Computed values

r²SCAN run on AuIn2Sc3 (No. 123), Sn-for-In substitution, 1 in 8 finished: cell parameter a = 3.356 Å, cell length c = 11.40 Å, average distance from the dopant site to its 14 nearest neighbors = 3.290 Å, volume change per atom = 0.071 %
rev-vdW-DF2 run on GeO6SiSn2 (No. 12) finished: electron effective mass m* = 0.50 mₑ
optB88-vdW run on CaCsF2H (No. 123), Na-for-Ca substitution, 1 in 6 (remark: doubtful: it includes the strain energy of another functional's geometry) finished: substitution energy = 4.30 eV
vdW-DF-C09 run on Cu6PtZn (No. 123) finished: electronic DOS in a window of about ±0.4 eV centered on the Fermi energy = 0.286 states/eV per atom